Calculated properties

Q: What does B2GP-PLYP-D3(BJ)//ωB97X-D3(BJ) give for the F-loss channel forming BeF⁻ in DEA to gaseous BeF₂ (remark: not checked against measurements)?
A: The reaction threshold energy from thermochemistry at 0 K is 6.15 eV.

Task: estimate the r2SCAN-D4//ωB97X-D3(BJ) result for the gas-phase dissociative ionization e⁻ + Hthd → (CH3)2CC(OH)CHC(O)C(CH3)3 + CH3⁺ + 2 e⁻ (parent molecule: 2,2,6,6-tetramethyl-3,5-heptanedione (enol)).
Answer: reaction threshold energy from thermochemistry at 0 K 12.86 eV

Q: What does ωB97M-V//PBE0-D3(BJ) give for the gas-phase reaction SiPh(OMe)3 → SiPh(OMe)2 + OMe (remark: not checked against measurements)?
A: The bond dissociation enthalpy, ΔH_298 is 514.1 kJ mol⁻¹, the Gibbs free energy of reaction at 298 K and 1 bar is 461 kJ mol⁻¹, the Gibbs free energy of reaction at 500 K and 1 bar is 424 kJ mol⁻¹ and the Gibbs free energy of reaction at 700 K and 1 bar is 387 kJ mol⁻¹.

Task: estimate the r²SCAN result for sigma-5 (210)[001] symmetric tilt grain boundary in fcc Cu with S impurity (Cu-site substitution, d = 0.6 Å from the GB plane, GB area per solute 0.86 nm²) (remark: this method missed its lab check; the solute relaxes over 1 Å off that site).
Answer: segregation energy relative to a substitutional site in bulk Cu (negative = favorable segregation) -0.49 eV

Task: estimate the B2GP-PLYP-D3(BJ)//ωB97X-D3(BJ) result for gaseous tBu-dad (name: 1,4-di-tert-butyl-1,4-diazabutadiene) (remark: the ion is at best metastable).
Answer: adiabatic IE 8.38 eV

Q: What does HSE06-D3(BJ)//r2SCAN+rVV10 give for ethanol adsorbed on amorphous Al₂O₃ surface with an OH density of 7.2 nm⁻² (1.11 nm² supercell) (remark: not checked against measurements; one patch of a glass that a learned potential made; the slab has a lower form)?
A: The energy of molecular adsorption, with negative values meaning bound is -1.09 eV.

Task: estimate the ωB97M-V//ωB97X-D3(BJ) result for the I-loss channel forming AsI⁻ in DEA to gaseous AsI₂ (remark: not checked against measurements).
Answer: reaction threshold energy from thermochemistry at 0 K 0.35 eV

Q: What does HSE06 (partly with r2SCAN force constants) + T-matrix give for the nitrogen interstitial in cubic boron arsenide (in the q = +1 charge state) (remark: not checked against measurements; from a small supercell, whose images affect the defect strongly; rough, as an atom is too loosely held to be harmonic)?
A: The resonance frequency for phonon scattering is 3.1 THz.

Q: What does r2SCAN+rVV10 give for the reaction Si-O + HCl → Si-Cl + H-O of one molecule with one Si-O bond in Si₂N₂O glass (one bond selected for low TS and product energies, r = 1.63 Å, CN(attacked Si) = 3 O + 1 N, CN(leaving O) = 2 Si, angle at the leaving atom 120°) (remark: this method missed its lab check on reaction energies; a learned potential made the glass; the attacked bond doesn't fully break)?
A: The ΔE_rxn (vs. free molecule + empty glass, negative = favourable) is -0.33 eV.

Task: estimate the r2SCAN on HSE06 geometries result for antisite gallium on the nitrogen sublattice in hexagonal gallium(III) nitride (charge +2, spin 1, about C3v symmetry, nucleus: N with 4 Ga at 1.92 to 1.95 Å, 6.41 Å from the atom with the most spin, mean of 6 alike) (remark: the sign means little, as η is near 1).
Answer: CQ(¹⁴N) -0.16 MHz

Task: estimate the LAK ΔSCF on r2SCAN geometries result for an O atom (of a hydroxyl; neighbours In at 2.13 Å (which has 6 O), In at 2.18 Å (6 O), In at 2.25 Å (6 O); H at 0.975 Å; 0.98 Å from the defect) at interstitial H (charge +1; as a hydroxyl; nearest metals In at 2.4 Å, In at 2.5 Å, In at 2.6 Å, Ga at 3.1 Å and In at 3.1 Å) in a-InGaZnO (In:Ga:Zn = 3:1:1) (remark: a learned potential made the glass; without the cell's charged background, about 0.2 eV higher per unit of positive charge).
Answer: O 1s XPS binding energy shift vs. the mean over O atoms in the defect-free film 2.19 eV

Q: What does CCSD(T)//ωB97X-D3(BJ) give for WCl(OH) → WCl + OH (gas phase) (remark: not checked against measurements; a ground state's spin is unsure)?
A: The D_0 is 5.11 eV.